Simulation summary

Compound	Symmetry	Case	Functional	Theoretical band gap [eV]	experiment
cobalt phosphoselenide	#29	(010) facet, d_slab = 11.1 Å	HISS	1.92	-
Ti6SnSb2	-	(10-10) film, about 12 Å thick (on the ordered crystal's own axes)	HSE06 hybrid DFT	0.00	-
Zr2TiSe3Te3	Cm	sheet, 2 layers	MS0	0.00	-
CuInSnSe4	#82	-	revTPSS	0.55	CuInSnSe4 (tetragonal): band gap 0.71 eV
Pt3Ag5	#123	-	HSE06 hybrid DFT	0.00	-
ordered Ga0.2Al0.8P0.8As0.2	#44	(100) facet, d_slab = 7.8 Å	HSE06 hybrid DFT	2.07	-
FrK2NbO4	#121	(100) facet, d_slab = 16.2 Å	HSE06 hybrid DFT	4.30	-
Al5PSb4	R3m	(11-20) surface, 6.4 Å film	HISS	0.84	-